DFT results

SiC2N4 (Pn-3m) (+1% biaxial strain in the (001) plane) was studied in DFT-PBEsol, where its energy relative to the unstrained cell equals -0.042 meV/atom and its mean in-plane stress, positive in tension equals -0.069 GPa.
GaIn₄As₂Sb₃ (I-4m2, No. 119) (ε_[100] = +2%, uniaxial) was studied in DFT (r2SCAN), where its energy relative to the unstrained cell equals 2.460 meV/atom and its uniaxial stress, positive in tension equals 1.299 GPa.
Within DFT-PBEsol, SBN50 (P2/m, No. 10) (under biaxial strain of +1.2% in the (100) plane) is found to have an energy relative to the unstrained cell of 2.017 meV/atom and a mean in-plane stress, positive in tension of 2.055 GPa.
Within MACE-MPA-0 (machine-learned potential), β-tungsten diphosphide (+4.5% shear deformation between [001] and [100]) is found to have an energy relative to the unstrained cell of 13.51 meV/atom and a shear stress of 6.510 GPa.
Zn2SiO4-V (Imma) (-3% biaxial strain in the (001) plane) was studied in DFT-PBEsol, where its energy relative to the unstrained cell equals 17.68 meV/atom and its mean in-plane stress, positive in tension equals -9.883 GPa.
Within DFT (r2SCAN), Cs2PdF3Br (Amm2) (-0.75% biaxial strain in the (001) plane) is found to have an energy relative to the unstrained cell of 0.453 meV/atom and a mean in-plane stress, positive in tension of -0.268 GPa.
TiCo₆Al₆ (Immm, No. 71) (under biaxial strain of +1% in the (001) plane) was studied in EAM (force field) (remark: doubtful: it relaxed to a cell whose proportions differ from the given one's by over 8%), where its energy relative to the unstrained cell equals 1.145 meV/atom and its mean in-plane stress, positive in tension equals 1.230 GPa.
InGa₆P₄Sb₃ (Cm, No. 8) (ε_[010] = +1.5%, uniaxial) was studied in SevenNet-l3i5 (machine-learned potential), where its energy relative to the unstrained cell equals 1.305 meV/atom and its uniaxial stress, positive in tension equals 1.113 GPa.
Within Stillinger-Weber (force field), Zn₃CdHgSeTe₄ (Pm, No. 6) (ε_[010] = -3%, uniaxial) is found to have an energy relative to the unstrained cell of 4.031 meV/atom and a uniaxial stress, positive in tension of -1.474 GPa.
L12 FePt₃ (Pm-3m, No. 221) (under biaxial strain of -0.8% in the (001) plane) was studied in SevenNet-0 (machine-learned potential) (remark: not the ground state), where its energy relative to the unstrained cell equals 1.064 meV/atom and its mean in-plane stress, positive in tension equals -1.490 GPa.
Ti₃AlN (Pm-3m, No. 221) (under biaxial strain of +1.5% in the (111) plane) was studied in DFT-PBEsol, where its energy relative to the unstrained cell equals 4.260 meV/atom and its mean in-plane stress, positive in tension equals 3.275 GPa.
Within DFT (r2SCAN), CdHfF₆ (P4/mmm, No. 123) (under biaxial strain of -2.25% in the (001) plane) is found to have an energy relative to the unstrained cell of 16.85 meV/atom and a mean in-plane stress, positive in tension of -6.006 GPa.
Within PET-OMat-S (machine-learned potential), Nb7Co6 (R-3m) (+1% uniaxial strain along [11-20]) is found to have an energy relative to the unstrained cell of 0.989 meV/atom and a uniaxial stress, positive in tension of 2.198 GPa.
Within rigid-ion Morse (force field), BaAl₄O₇ (C2/c, No. 15) (+3.6% strain along [001], no Poisson relaxation) is found to have an energy relative to the unstrained cell of 8.368 meV/atom and a uniaxial stress, positive in tension of 5.583 GPa.
Within r2SCAN+D3(BJ), copper(I) dicyanamide (Cmcm, No. 63) (ε_[001] = -2%, uniaxial) is found to have an energy relative to the unstrained cell of 1.145 meV/atom and a uniaxial stress, positive in tension of -1.240 GPa.
Within PET-OMat-S+D3(BJ) (machine-learned potential), C₄H₁₀N₂S₄ (P2₁/c, No. 14) (+1.5% shear deformation between [010] and [001]) is found to have an energy relative to the unstrained cell of 0.300 meV/atom and a shear stress of 0.341 GPa.
SnSi₄C (P3m1, No. 156) (under biaxial strain of -2% in the (0001) plane) was studied in rev-vdW-DF2 (remark: doubtful), where its energy relative to the unstrained cell equals 6.817 meV/atom.
In₂Al₄P₅Sb (P3m1, No. 156) (under biaxial strain of +0.5% in the (10-10) plane) was studied in DFT (r2SCAN), where its energy relative to the unstrained cell equals 0.547 meV/atom and its mean in-plane stress, positive in tension equals 0.751 GPa.
Within EAM (force field), Pt3AgCu4 (Pmm2) (-2% uniaxial strain along [010]) is found to have an energy relative to the unstrained cell of 0.985 meV/atom and a uniaxial stress, positive in tension of -1.114 GPa.
Ti₃Fe₄Ga (P4/mmm, No. 123) (under biaxial strain of +1.5% in the (001) plane) was studied in PET-OMat-S (machine-learned potential), where its energy relative to the unstrained cell equals 6.226 meV/atom and its mean in-plane stress, positive in tension equals 5.116 GPa.
Within PET-MAD-S 1.6 (machine-learned potential), antifluorite dimagnesium silicide (ε_[111] = +1.6%, uniaxial) is found to have an energy relative to the unstrained cell of 1.907 meV/atom and a uniaxial stress, positive in tension of 1.754 GPa.
titanium(II) oxide (P-62m, No. 189) (under biaxial strain of +1.5% in the (0001) plane) was studied in DFT-PBEsol, where its energy relative to the unstrained cell equals 6.440 meV/atom and its mean in-plane stress, positive in tension equals 6.701 GPa.
Within PET-OMat-S (machine-learned potential), Mg3MnO4 (Pmmm) (+1.6% biaxial strain in the (010) plane) is found to have an energy relative to the unstrained cell of 4.138 meV/atom and a mean in-plane stress, positive in tension of 3.894 GPa.
Within DFT (r2SCAN), tungstia (P-42₁m, No. 113) (+1.5% shear deformation between [110] and [001]) is found to have an energy relative to the unstrained cell of 0.617 meV/atom and a shear stress of 0.950 GPa.
HfTiGe₂O₈ (I-4, No. 82) (under biaxial strain of +1.6% in the (001) plane) was studied in rSCAN, where its energy relative to the unstrained cell equals 7.707 meV/atom and its mean in-plane stress, positive in tension equals 7.970 GPa.
Ba₄Zr₃S₁₀ (I4/mmm, No. 139) (ε_[110] = -1.5%, uniaxial) was studied in DFT (r2SCAN), where its energy relative to the unstrained cell equals 1.680 meV/atom and its uniaxial stress, positive in tension equals -1.359 GPa.
yttrium ruthenate (Fd-3m, No. 227) (ε_[001] = -1.5%, uniaxial) was studied in PET-OMat-S (machine-learned potential), where its energy relative to the unstrained cell equals 1.954 meV/atom and its uniaxial stress, positive in tension equals -3.488 GPa.
ZrPdSi (Pnma) (+1.5% biaxial strain in the (001) plane) was studied in DFT-PBEsol, where its energy relative to the unstrained cell equals 7.123 meV/atom and its mean in-plane stress, positive in tension equals 4.630 GPa.
Rb₂K₂AuBr₂Cl (P2/m, No. 10) (under biaxial strain of +3.6% in the (001) plane) was studied in DFT (LDA), where its energy relative to the unstrained cell equals 5.826 meV/atom and its mean in-plane stress, positive in tension equals 0.749 GPa.
InSbF₆ (C2/m, No. 12) (+3% strain along [100], no Poisson relaxation) was studied in DFT-PBEsol, where its energy relative to the unstrained cell equals 0.358 meV/atom and its uniaxial stress, positive in tension equals 0.840 GPa.
Within PET-OMAD-S (machine-learned potential), In₇P₅As₂ (I-4m2, No. 119) (under biaxial strain of +3% in the (100) plane) is found to have an energy relative to the unstrained cell of 16.89 meV/atom and a mean in-plane stress, positive in tension of 3.345 GPa.
Within DFT-PBEsol, Pd₃Co (P6₃/mmc, No. 194) (under biaxial strain of +0.75% in the (0001) plane) is found to have an energy relative to the unstrained cell of 1.668 meV/atom and a mean in-plane stress, positive in tension of 2.442 GPa.